Computed values

Q: What does PET-MAD-S 1.6 (machine-learned potential) give for GaSn₂ (P2)?
A: The mean atomic volume is 24.6 A^3/atom.

Task: estimate the optB88-vdW result for InGa2AlSe6 (R3) (-3% uniaxial strain along [0001]).
Answer: mean atomic volume 23.3 A^3/atom

Q: What does LDA give for InGa₂As₂Bi (P3m1)?
A: The mean atomic volume is 26.7 A^3/atom.

Task: estimate the PBEsol result for FeCoNi₂B₄ (Pm).
Answer: mean atomic volume 7.7 A^3/atom